| Crystal | Symmetry | Case | Functional | Result | lab value |
|---|---|---|---|---|---|
| Ru3Ni3ScP4 (10-11) surface | P-6m2, hexagonal | - | PET-MAD | transition-state energy ETS for dissociative adsorption of CO (ML force field for both relaxation and energies) -0.77 eV; MLIP molecular adsorption energy of CO (MLIP-relaxed structures) -2.32 eV; dissociative adsorption energy of CO with fragments on neighboring sites, relaxed and evaluated with a machine-learned potential -1.57 eV | - |
| CuNiTh (10-11) surface | P-6m2, hexagonal | - | RPBE | RPBE energy barrier for dissociative chemisorption of NH3(g) 0.22 eV; RPBE activation energy for NH3* dissociation 0.77 eV; NH3 dissociation TS energy (RPBE) 0.22 eV; RPBE molecular adsorption energy of NH3 -0.55 eV; RPBE dissociative adsorption energy of NH3 (adjacent fragments) -0.88 eV | - |
| mercury tungstate | C2/c, monoclinic | - | r²SCAN+rVV10 | formation enthalpy -1.74 eV per atom | formation enthalpy -937 kJ/mol (298 K) |
| ThPbI6 | P-31c, trigonal | substitutional Tl impurity at the Pb site | the study of a defect (r²SCAN+rVV10, against HSE06's band edges, with one trapped carrier's self-interaction removed) | defect formation energy at mid-gap under the most favorable growth conditions 0.74 eV; emission peak energy 2.15 eV; defect capture barrier Eb (classical) 2.48 eV | - |